Computed values

formula & symmetry & case & functional & remark & result \\
\hline
tetragonal IrO$_{2}$ (iridium dioxide) & P4$_{2}$/mnm, no. 136 & Ca diffusing by the vacancy mechanism, on Ir's site, paired with a vacancy of Ir & PBEsol on r2SCAN geometries & the same calculation in r2SCAN missed its lab check; a structure wasn't relaxed in its final electronic state & extrinsic diffusion activation energy (fixed vacancy concentration) 4.48 eV \\
F_1 on Au(100) & - & - & transition-state theory on r2SCAN+rVV10 & this method missed its lab check on barriers; only a scale, as the barrier is under 3 kT & hop frequency per pathway in the easiest direction at 400 °C 4.5e+11 s⁻¹ \\
H adatom on Si-terminated PtSi(011) (axes b < a < c) at an Si precoverage of 15.8 nm⁻² & - & 1.58 nm² cell & rev-vdW-DF2 & the surface itself rearranges; the layer rearranges into a lower form than its reference; an adsorbed state may be short-lived; the search may have missed a lower arrangement of the layer & sum of net atomic Bader charges over the adsorbate -0.62 e; change in work function due to adsorption 0.08 eV; wavenumber of the stiffest harmonic adsorbate mode 2072 cm⁻¹ \\
amorphous indium gallium zinc oxide with an atomic ratio of In:Ga:Zn = 2:1:3 & - & H atom (of a hydroxyl; nearest O at 1.010 and 1.61 Å; its O has Zn at 2.03 Å (which has 3 O), Zn at 2.10 Å (3 O), Zn at 2.10 Å (4 O)) at interstitial H (charge -1; as a hydroxyl; nearest metals Zn at 2.5 Å, Ga at 2.7 Å, Zn at 2.7 Å, In at 2.9 Å and In at 2.9 Å) & DFT (r2SCAN) & such values missed their lab check, which had only other elements; a learned potential made the glass; it may ionize in a larger cell; metals trap two of the electrons, and in HSE06 such forms are almost never as stable as charge +1; includes a lasting rearrangement of the glass & ²H quadrupole coupling constant C_Q 0.174 MHz; electric-field-gradient (EFG) asymmetry η 0.03 \\
pristine Al(111) & - & ordered monolayer of the thiol C8H18S (R-SH → RS* + ½ H2, R = octyl), 4.15 molecules per nm², 2 per cell & r2SCAN+rVV10 on rev-vdW-DF2 geometries & not checked against measurements & φ (uncoated substrate) 4.15 eV \\
P21/c monoclinic phase of ZrO$_{2}$ with Be dopants at 3.12% of cation sites and charge-neutralizing O vacancies at 1.56% of sites & - & clamped to the polar phase's (001) plane at +2% biaxial strain, in its own lowest orientation, one quasi-random Zr31BeO63 cell & HSE06 on r2SCAN+rVV10 geometries & not checked against measurements & highest occupied energy level vs. that of the ferroelectric Pca2_1 film, aligned on the anions -0.01 eV; CBM relative to the polar Pca21 film's CBM, anion-aligned -0.02 eV \\
amorphous Ga-Zn oxide (Ga:Zn = 1:5) & - & Zn atom (bonded to 4 O; 3.09 Å from the defect) at an O vacancy (charge +2; the missing O was bonded to 4 Zn; nearest metals Zn at 1.6 Å, Zn at 1.9 Å, Zn at 2.2 Å, Zn at 2.5 Å and Zn at 3.1 Å) & LAK on r2SCAN geometries & such values missed their lab check; a learned potential made the glass; includes a lasting rearrangement of the glass & ⁶⁷Zn NQCC (C_Q) 39.5 MHz \\
reaction Ru(Me-amd)2(CO)2* → Ru(Me-amd)(CO)2* + Me-amd* on Ru(0001) precovered with 7.5 O per nm² & - & 1.59 nm² cell, Me-amd: N,N'-dimethylacetamidinate & harmonic transition-state theory on r2SCAN+rVV10//rev-vdW-DF2 & the same calculation in rev-vdW-DF2 missed its lab check on clean surfaces' barriers; the barrier may be far too high, as the path may not begin at the reactant's lowest pose; may be too fast, as any rise to the separated fragments isn't counted & log10 k$_{fwd}$ (s⁻¹) at 200 °C -4.3; log10 k$_{fwd}$ (s⁻¹) at 300 °C -0.9; log10 k$_{fwd}$ (s⁻¹) at 400 °C 1.5; log10 γ (reaction probability per gas-phase collision with the surface, no blocking by the layer, 300 °C) 0.0 \\